Computed values

compound & symmetry & case & theory & result \\
\hline
Ba$_2$MgZnN (barium magnesium zinc nitride) & P4/mmm & - & revTPSS & density of states N(E) averaged over approximately E$_F$ ± 0.4 eV 0.670 states/eV per atom \\
As$_2$CuLaNaNi & P$\bar{6}$m2 & periodic 2/2 multilayer & HSE06 & density of states N(E) averaged over approximately E$_F$ ± 0.4 eV 0.285 states/eV per atom; isotropic shear modulus μ (Hill approximation) 33.74 GPa; modulus of elasticity (Hill average) 83.47 GPa; elastic stiffness c11 148.0 GPa; elastic stiffness c12 65.23 GPa; elastic stiffness c13 21.00 GPa \\
Ba-Au-Ga-Sn compound Ba$_2$Au$_2$GaSn & Pmc2$_1$ & periodic 1/1 multilayer & HISS & density of states N(E) averaged over approximately E$_F$ ± 0.4 eV 0.461 states/eV per atom \\
Ir-Ni compound IrNi$_4$ & I4/m & - & WC & density of states N(E) averaged over approximately E$_F$ ± 0.4 eV 1.687 states/eV per atom; maximum site-projected spin moment 0.000 μB \\
LaPdGa$_2$Si (lanthanum palladium gallium silicide) & Imm2 & - & PBEsol & density of states N(E) averaged over approximately E$_F$ ± 0.4 eV 0.274 states/eV per atom \\
Mn-Rh-Zn compound MnRhZn$_2$ & P4/mmm & - & HSEsol & density of states N(E) averaged over approximately E$_F$ ± 0.4 eV 0.340 states/eV per atom; degree of spin polarisation around E$_F$ -31.25 %; maximum site-projected spin moment 4.220 μB \\
Pt-Sn-Pb compound Pt$_{10}$SnPb & Pmmm & periodic 1/1 multilayer & optB86b-vdW & density of states N(E) averaged over approximately E$_F$ ± 0.4 eV 0.848 states/eV per atom \\
Sr3Ca3Zn2 & Pmmm & 1 + 1 superlattice & BEEF-vdW & density of states N(E) averaged over approximately E$_F$ ± 0.4 eV 0.997 states/eV per atom \\